Computed values

* Ni5Al3 (Cmmm): r2SCAN nearest neighbours (Ni–Al) 2.38 Å, nearest neighbours (Ni–Ni) 2.47 Å
* monoclinic Mn5Cr3O16 (Cm, No. 8): r2SCAN+U nearest neighbours (Cr–O) 1.82 Å, nearest neighbours (Mn–O) 1.87 Å
* tetragonal YAl2Sn (P4/mmm, No. 123): r2SCAN nearest neighbours (Al–Sn) 3.11 Å, nearest neighbours (Y–Al) 3.11 Å
* trigonal AgInSe2 (P3m1, No. 156): r2SCAN+rVV10 nearest neighbours (In–Se) 2.51 Å, nearest neighbours (Ag–Se) 2.56 Å
* monoclinic Ba3Ca2Au4 (C2/m, No. 12): r2SCAN nearest neighbours (Ca–Au) 3.01 Å, nearest neighbours (Ba–Au) 3.32 Å
* YTaSi (I4/mmm): r2SCAN nearest neighbours (Ta–Si) 2.74 Å, nearest neighbours (Y–Si) 2.95 Å
* tetragonal TiNiPt2 (I4/mmm, No. 139): r2SCAN nearest neighbours (Ni–Pt) 2.69 Å, nearest neighbours (Ti–Pt) 2.69 Å
* cubic Ba2InRhO6 (Fm-3m, No. 225): r2SCAN nearest neighbours (Rh–O) 1.97 Å, nearest neighbours (In–O) 2.14 Å, nearest neighbours (Ba–O) 2.90 Å
* orthorhombic NaCaAs (Pnma, No. 62): r2SCAN nearest neighbours (Na–As) 2.91 Å, nearest neighbours (Ca–As) 3.06 Å
* monoclinic Rb3La2SmS6 (C2/m, No. 12): r2SCAN+rVV10 nearest neighbours (Sm–S) 2.84 Å, nearest neighbours (La–S) 2.91 Å, nearest neighbours (Rb–S) 3.33 Å
* La4PdS7 (C2/m): r2SCAN nearest neighbours (Pd–S) 2.35 Å, nearest neighbours (La–S) 2.75 Å
* Sc8MgC4 (C2/m): r2SCAN nearest neighbours (Sc–C) 2.27 Å, nearest neighbours (Sc–Mg) 3.34 Å